[DFT (r2SCAN)] amorphous Ga-Zn oxide (Ga:Zn = 2:1), Zn atom (bonded to 3 O; to 4 O without the defect; 3.65 Å from the defect) at interstitial H (charge -1; as H on metal; nearest metals Ga at 1.5 Å, Zn at 2.2 Å, Ga at 2.7 Å, Ga at 3.2 Å and Zn at 3.7 Å) (remark: such values missed their lab check; a learned potential made the glass; usually not the lowest form at this charge): QCC C_Q for Zn-67 = 49.1 MHz, EFG asymmetry parameter η = 0.72
[DFT (r2SCAN)] amorphous 1:1:2 indium-gallium-zinc oxide, Zn atom (bonded to 3 O and 1 H; to 4 O without the defect; 1.96 Å from the defect) at an O vacancy holding two H (charge +2; as one H on metal and a hydroxyl; the missing O was bonded to 1 Ga and 2 Zn; nearest metals Ga at 1.9 Å, Zn at 2.0 Å, Zn at 2.5 Å, Ga at 3.3 Å and Zn at 3.4 Å) (remark: such values missed their lab check; a learned potential made the glass): QCC C_Q for Zn-67 = 35.0 MHz, EFG asymmetry parameter η = 0.54
[HSE06 on r2SCAN geometries] amorphous 1:3:6 indium-gallium-zinc oxide, Zn atom (bonded to 4 O; 3.50 Å from the defect) at an O vacancy (charge +2; the missing O was bonded to 4 Zn; nearest metals Zn at 2.1 Å, Zn at 2.6 Å, Zn at 2.8 Å, Zn at 2.9 Å and Ga at 3.5 Å) (remark: such values missed their lab check; a learned potential made the glass; the sign means little, as η is near 1): QCC C_Q for Zn-67 = -14.3 MHz
[HSE06 on r2SCAN geometries] amorphous In-Zn oxide (In:Zn = 2:1), Zn atom (bonded to 4 O; to 5 O without the defect; 2.34 Å from the defect) at an O vacancy (charge 0; the missing O was bonded to 3 In and 1 Zn; nearest metals In at 1.7 Å, In at 2.2 Å, Zn at 2.3 Å, In at 2.7 Å and Zn at 3.4 Å) (remark: such values missed their lab check; a learned potential made the glass; it may ionize in a larger cell): QCC C_Q for Zn-67 = 28.2 MHz
[r2SCAN with semicore states] In-Zn-O in the amorphous phase (In:Zn at. ratio 1:3), Zn atom (bonded to 4 O at 1.94 to 2.07 Å) (the higher in coupling of 2 such), non-defective cell, melt-quench realization 5 (remark: such values missed their lab check; a learned potential made the glass): QCC C_Q for Zn-67 = 29.4 MHz
[LAK on r2SCAN geometries] amorphous Ga-Zn oxide (Ga:Zn = 5:1), Zn atom (bonded to 4 O; 3.86 Å from the defect) at an O vacancy holding two H (charge 0; as two H on metals; the missing O was bonded to 3 Ga; nearest metals Ga at 1.9 Å, Ga at 2.1 Å, Ga at 2.6 Å, Ga at 3.0 Å and Ga at 3.4 Å) (remark: such values missed their lab check; a learned potential made the glass; the sign means little, as η is near 1): QCC C_Q for Zn-67 = -20.8 MHz
[LAK on r2SCAN geometries] amorphous 5:1:6 indium-gallium-zinc oxide, Zn atom (bonded to 5 O at 1.98 to 2.47 Å), non-defective cell, melt-quench realization 6 (remark: such values missed their lab check; a learned potential made the glass): QCC C_Q for Zn-67 = -23.2 MHz
[HSE06 on r2SCAN geometries] amorphous In-Ga-Zn oxide (In:Ga:Zn = 1:2:1), Zn atom (bonded to 5 O; 2.29 Å from the defect) at interstitial H (charge -1; as H on metal; nearest metals Ga at 1.5 Å, Zn at 2.3 Å, Ga at 3.1 Å, Ga at 3.2 Å and Ga at 3.2 Å) (remark: such values missed their lab check; a learned potential made the glass; usually not the lowest form at this charge; the sign means little, as η is near 1): QCC C_Q for Zn-67 = 17.0 MHz
[HSE06 on r2SCAN geometries] In-Zn-O in the amorphous phase (In:Zn at. ratio 1:5), Zn atom (bonded to 4 O; 2.99 Å from the defect) at interstitial H (charge -1; as H on metal; nearest metals In at 1.8 Å, Zn at 1.8 Å, Zn at 2.8 Å, Zn at 2.9 Å and Zn at 3.0 Å) (remark: such values missed their lab check; a learned potential made the glass; usually not the lowest form at this charge): QCC C_Q for Zn-67 = 19.4 MHz
[LAK on r2SCAN geometries] amorphous Ga-Zn oxide (Ga:Zn = 1:2), Zn atom (with a share of the trapped electrons; neighbours O at 1.98, 2.12 and 2.34 Å; nearest metal Zn at 2.40 Å; 3.78 Å from the defect) at interstitial H (charge -1; as a hydroxyl; nearest metals Ga at 2.4 Å, Ga at 2.5 Å, Zn at 2.8 Å, Ga at 2.8 Å and Zn at 3.3 Å) (remark: such values missed their lab check; a learned potential made the glass; it may ionize in a larger cell; metals trap two of the electrons, and in HSE06 such forms are almost never as stable as charge +1; includes a lasting rearrangement of the glass): QCC C_Q for Zn-67 = -30.9 MHz, EFG asymmetry parameter η = 0.67
[r2SCAN with semicore states] amorphous 2:3:1 indium-gallium-zinc oxide, Zn atom (bonded to 4 O at 1.93 to 2.06 Å), non-defective cell, melt-quench realization 8 (remark: such values missed their lab check; a learned potential made the glass): QCC C_Q for Zn-67 = 19.9 MHz
[LAK on r2SCAN geometries] amorphous In-Ga-Zn oxide (In:Ga:Zn = 2:1:1), Zn atom (bonded to 6 O; 3.72 Å from the defect) at an O vacancy with one H 2.2 Å away (charge -1; as H on metal; the missing O was bonded to 1 In and 2 Ga; the metals nearest to the vacant site are Ga at 1.0 Å, Ga at 1.8 Å, In at 2.7 Å, In at 3.0 Å and Zn at 3.4 Å) (remark: such values missed their lab check; a learned potential made the glass; metals trap two of the electrons, and in HSE06 such forms are almost never as stable as charge +1): QCC C_Q for Zn-67 = 14.7 MHz